1. transfer of one hydrogen atom from CH₃OH* to the surface, leaving CH₂OH*, on Ru(0001) initially covered with 1.9 EtCp groups/nm², 1.59 nm² of surface per periodic cell: r2SCAN+rVV10//rev-vdW-DF2 (remark: the same calculation in rev-vdW-DF2 missed its lab check on clean surfaces' barriers; it binds differently on the clean surface; the clean surface's cell may differ in width) change in transition-state energy from the clean surface, with both energies relative to the gas 0.32 eV
2. reaction of adsorbed N₂H₄ with adsorbed F to give adsorbed NH₂NH and adsorbed HF on Mo(110) pre-covered with 10.7 F atoms per nm², 1.12 nm² of surface per periodic cell: optB88-vdW//rev-vdW-DF2 (remark: the same calculation in rev-vdW-DF2 missed its lab check on clean surfaces' barriers; the layer has a lower arrangement that the search missed; the layer rearranges into a higher form than its reference, and a lower one may exist) change in transition-state energy from the clean surface, with both energies relative to the gas 0.27 eV
3. reaction of adsorbed BH₃ with adsorbed Cl to give adsorbed BH₂ and adsorbed HCl on Rh(111) pre-covered with 6.0 Cl atoms per nm², 1.01 nm² of surface per periodic cell: rev-vdW-DF2 (remark: this method missed its lab check on clean surfaces' barriers; the barrier may be too high, as the path starts above the reactants' lowest state; the layer rearranges into a higher form than its reference, and a lower one may exist; only an estimate, as no saddle converged; the clean surface's value is doubtful) change in transition-state energy from the clean surface, with both energies relative to the gas 0.77 eV
4. formation of 2 H* from H₂* on Ir(111) carrying 1.2 EtCp groups/nm², 1.61 nm² of surface per periodic cell: r2SCAN+rVV10//rev-vdW-DF2 (remark: the same calculation in rev-vdW-DF2 missed its lab check on clean surfaces' barriers; the saddle is mainly another motion than the bond's breaking; the clean surface's cell may differ in width; the clean surface's value is doubtful) change in transition-state energy from the clean surface, with both energies relative to the gas 0.03 eV
5. reaction Ni(iPr-amd)2* → Ni(CH3CH(CH3)NC(CH3)NC(CH3)CH3)(iPr-amd)* + H* on Al/Ni-terminated NiAl(110) precovered with 0.6 iPr-amd per nm², 1.64 nm² cell, iPr-amd: N,N'-diisopropylacetamidinate: RPBE//rev-vdW-DF2 (remark: the clean surface was searched harder than the layer; it binds differently on the clean surface) change in transition-state energy from the clean surface, with both energies relative to the gas 0.30 eV